{"formula": "AuSr2N", "sg": "#166", "xc": "rev-vdW-DF2", "formation energy per atom [eV atom⁻¹]": -0.74}
{"formula": "full-Heusler AlCo2Mn", "case": "Rh atom occupying a Co lattice site (RhCo), substitution level 1/16", "xc": "r²SCAN", "ΔE_sub [eV]": -0.78}
{"formula": "Tl2Li3Br5", "sg": "#12", "xc": "GAM", "me* [m₀]": 0.66}
{"formula": "Au2AgIn2Sn", "sg": "P-4m2", "case": "Pd substituting for Sn, 1 in 4", "xc": "vdW-DF2", "DOS within ~0.4 eV of EF [states/eV per atom]": 0.388}
{"formula": "HgRb2O2", "sg": "#139", "xc": "GGA-PBEsol", "theoretical max. energy gap near EF [eV]": 2.219, "theoretical electronic gap between occupied and empty levels [eV]": 2.219}
{"formula": "Ti8N4O", "sg": "P-4m2", "case": "neutral N interstitial, 26-atom cell, from the pure elements", "xc": "r²SCAN", "E_f [eV]": -3.73}
{"formula": "InGa4AlSb6", "sg": "P2", "xc": "HSE", "theoretical max. energy gap near EF [eV]": 0.812, "theoretical electronic gap between occupied and empty levels [eV]": 0.812}
{"formula": "SnGe11", "sg": "#6", "case": "neutral vacant Ge site (VGe) (site 4 of 11), 24-atom simulation cell", "xc": "HSE", "remark": "doubtful: a label or description may not fit the structure that was computed", "DOS within ~0.4 eV of EF [states/eV per atom]": 0.127}